[harmonic transition-state theory on r2SCAN+rVV10//rev-vdW-DF2] CH3CHCH2* → CH2CHCH2* + H* on the Si-terminated NiSi2(111) surface (remark: the same calculation in rev-vdW-DF2 missed its lab check on barriers): log10 of the forward rate constant in s⁻¹ at 200 °C = 5.7, log10 of the forward rate constant in s⁻¹ at 300 °C = 7.1, log10 of the forward rate constant in s⁻¹ at 400 °C = 8.0, log10 of the backward rate constant in site⁻¹ s⁻¹ at 300 °C and unit coverages = 7.6, base-10 logarithm of the reactive sticking coefficient at 300 °C = -0.6
[harmonic transition-state theory on RPBE//rev-vdW-DF2] Mo(321) surface reaction step Al(CH3)3Br(s) + MoO2Br(s) → Al(CH3)2Br(s) + MoO2(CH3)Br(s), with (s) denoting an adsorbed surface species (remark: the program warned about an electronic state; close to its periodic image, so may depend on the cell's size; the path may rise further; only an estimate, as no saddle converged; further bonds break past the saddle): log10 of the site-normalized forward rate constant in s⁻¹ at unit coverages, 200 °C = 8.3, log10 of the site-normalized forward rate constant in s⁻¹ at unit coverages, 300 °C = 9.0, log10 of the site-normalized forward rate constant in s⁻¹ at unit coverages, 400 °C = 9.5, log10 of the backward rate constant in site⁻¹ s⁻¹ at 300 °C and unit coverages = 6.8
[harmonic transition-state theory on RPBE//rev-vdW-DF2] H2_ads + F_ads -> HF_ads + H_ads on t-WSi2(112) (Si-terminated): log10 of the site-normalized forward rate constant in s⁻¹ at unit coverages, 200 °C = -9.8, log10 of the site-normalized forward rate constant in s⁻¹ at unit coverages, 300 °C = -6.5, log10 of the site-normalized forward rate constant in s⁻¹ at unit coverages, 400 °C = -4.2, log10 of the backward rate constant in site⁻¹ s⁻¹ at 300 °C and unit coverages = 4.4
[harmonic transition-state theory on rev-vdW-DF2] Rh(cyclo-CCHCHCHCH)(CO)2* → Rh(CO)2* + cyclo-CCHCHCHCH* on Rh(111) (remark: this method missed its lab check on barriers; a ligand is bound by another atom than usual; the saddle has no imaginary mode on a rigid slab): log10 of the forward rate constant in s⁻¹ at 200 °C = 5.3, log10 of the forward rate constant in s⁻¹ at 300 °C = 6.6, log10 of the forward rate constant in s⁻¹ at 400 °C = 7.5
[harmonic transition-state theory on RPBE//rev-vdW-DF2] the reaction RuOF4* + Zn* → RuOF3* + ZnF* on Ru(0001) (remark: the saddle is only one stage's, and another may be higher; DFT didn't follow the whole path): log10 of the site-normalized forward rate constant in s⁻¹ at unit coverages, 200 °C = 12.8, log10 of the site-normalized forward rate constant in s⁻¹ at unit coverages, 300 °C = 12.7, log10 of the site-normalized forward rate constant in s⁻¹ at unit coverages, 400 °C = 12.7, log10 of the backward rate constant in site⁻¹ s⁻¹ at 300 °C and unit coverages = 2.1
[harmonic transition-state theory on RPBE//rev-vdW-DF2] *CHCC → *CH + *C2 on the Si-terminated (111) facet of CoSi2: log10 of the forward rate constant in s⁻¹ at 200 °C = 0.3, log10 of the forward rate constant in s⁻¹ at 300 °C = 2.6, log10 of the forward rate constant in s⁻¹ at 400 °C = 4.3, log10 of the backward rate constant in site⁻¹ s⁻¹ at 300 °C and unit coverages = 10.1
[harmonic transition-state theory on optB88-vdW//rev-vdW-DF2] reaction Al(Cp)* → Al* + (Cp)* on Al-terminated θ-CuAl2(001) (remark: the same calculation in rev-vdW-DF2 missed its lab check on barriers; no saddle was found on the path): log10 of the forward rate constant in s⁻¹ at 200 °C = 6.3, log10 of the forward rate constant in s⁻¹ at 300 °C = 7.4, log10 of the forward rate constant in s⁻¹ at 400 °C = 8.1, log10 of the backward rate constant in site⁻¹ s⁻¹ at 300 °C and unit coverages = 4.2, base-10 logarithm of the reactive sticking coefficient at 300 °C = 0.0
[harmonic transition-state theory on r2SCAN+rVV10//rev-vdW-DF2] AlHF* → AlH* + F* on the Al-terminated RuAl(100) surface (remark: the same calculation in rev-vdW-DF2 missed its lab check on barriers): log10 of the forward rate constant in s⁻¹ at 200 °C = 4.9, log10 of the forward rate constant in s⁻¹ at 300 °C = 6.4, log10 of the forward rate constant in s⁻¹ at 400 °C = 7.4, log10 of the backward rate constant in site⁻¹ s⁻¹ at 300 °C and unit coverages = 9.6
[harmonic transition-state theory on r2SCAN+rVV10//rev-vdW-DF2] SiFI3* → SiFI2* + I* on the Si-terminated NbSi2(10-12) surface (remark: the same calculation in rev-vdW-DF2 missed its lab check on barriers): log10 of the forward rate constant in s⁻¹ at 200 °C = 9.9, log10 of the forward rate constant in s⁻¹ at 300 °C = 10.4, log10 of the forward rate constant in s⁻¹ at 400 °C = 10.8, log10 of the backward rate constant in site⁻¹ s⁻¹ at 300 °C and unit coverages = -4.3, base-10 logarithm of the reactive sticking coefficient at 300 °C = -0.9
[harmonic transition-state theory on optB88-vdW//rev-vdW-DF2] reaction Ir(acac)(CO)2* → Ir(CH3C(O)CC(CH3)O)(CO)2* + H* on Ir(111) precovered with 5.0 O per nm², 1.61 nm² cell, acac: acetylacetonate (remark: the same calculation in rev-vdW-DF2 missed its lab check on clean surfaces' barriers): log10 of the forward rate constant in s⁻¹ at 200 °C = -2.3, log10 of the forward rate constant in s⁻¹ at 300 °C = 0.3, log10 of the forward rate constant in s⁻¹ at 400 °C = 2.1, log10 of the backward rate constant in site⁻¹ s⁻¹ at 300 °C and unit coverages = -0.6, common logarithm of the reaction probability per surface collision from the gas phase at 300 °C, layer blocking not included = 0.0
[harmonic transition-state theory on rev-vdW-DF2] reaction Ti(CH3CH(CH3)O)2* → Ti(CH3CH(CH3)O)(CH3C(CH3)O)* + H* on Al-terminated Al3Ti(110) (remark: this method missed its lab check on barriers; the barrier may be too low, as DFT didn't follow the whole path): log10 of the forward rate constant in s⁻¹ at 200 °C = 4.0, log10 of the forward rate constant in s⁻¹ at 300 °C = 5.4, log10 of the forward rate constant in s⁻¹ at 400 °C = 6.4
[harmonic transition-state theory on r2SCAN+rVV10//rev-vdW-DF2] the reaction Al(C2H5)2(CH3)* → Al(C2H5)(CH3)* + C2H5* on Al-terminated Al3Ta(110) (remark: the same calculation in rev-vdW-DF2 missed its lab check on barriers): log10 of the forward rate constant in s⁻¹ at 200 °C = 10.0, log10 of the forward rate constant in s⁻¹ at 300 °C = 10.6, log10 of the forward rate constant in s⁻¹ at 400 °C = 10.9, log10 of the backward rate constant in site⁻¹ s⁻¹ at 300 °C and unit coverages = 11.1, base-10 logarithm of the reactive sticking coefficient at 300 °C = 0.0
[harmonic transition-state theory on RPBE//rev-vdW-DF2] H atom transfer from adsorbed CH2CHCH to the Si-terminated (112) surface of tetragonal MoSi2, leaving CHCHCH*: log10 of the forward rate constant in s⁻¹ at 200 °C = -0.7, log10 of the forward rate constant in s⁻¹ at 300 °C = 1.7, log10 of the forward rate constant in s⁻¹ at 400 °C = 3.5, log10 of the backward rate constant in site⁻¹ s⁻¹ at 300 °C and unit coverages = 2.7
[harmonic transition-state theory on rev-vdW-DF2] Al(CH3)ClF* fragmentation step giving AlClF* + CH3* on a RhAl(110) slab with an Al/Rh mixed termination (remark: this method missed its lab check on barriers): log10 of the forward rate constant in s⁻¹ at 200 °C = 9.2, log10 of the forward rate constant in s⁻¹ at 300 °C = 9.6, log10 of the forward rate constant in s⁻¹ at 400 °C = 10.0, log10 of the backward rate constant in site⁻¹ s⁻¹ at 300 °C and unit coverages = 10.4, base-10 logarithm of the reactive sticking coefficient at 300 °C = 0.0
[harmonic transition-state theory on optB88-vdW//rev-vdW-DF2] reaction CH3OH* → CH3* + OH* on Ni-terminated δ-Ni2Si(100) (axes b < a < c) (remark: the same calculation in rev-vdW-DF2 missed its lab check on barriers): log10 of the forward rate constant in s⁻¹ at 200 °C = -1.5, log10 of the forward rate constant in s⁻¹ at 300 °C = 0.9, log10 of the forward rate constant in s⁻¹ at 400 °C = 2.5, log10 of the backward rate constant in site⁻¹ s⁻¹ at 300 °C and unit coverages = -4.8, base-10 logarithm of the reactive sticking coefficient at 300 °C = -8.2
[harmonic transition-state theory on optB88-vdW//rev-vdW-DF2] SiOC(CH3)(CHC(CH3)(O))(a) fragmentation to acac(a) + Si(a) on (111)-oriented copper, acac: acetylacetonate (remark: the same calculation in rev-vdW-DF2 missed its lab check on barriers): log10 of the forward rate constant in s⁻¹ at 200 °C = 4.9, log10 of the forward rate constant in s⁻¹ at 300 °C = 6.3, log10 of the forward rate constant in s⁻¹ at 400 °C = 7.2, log10 of the backward rate constant in site⁻¹ s⁻¹ at 300 °C and unit coverages = 11.1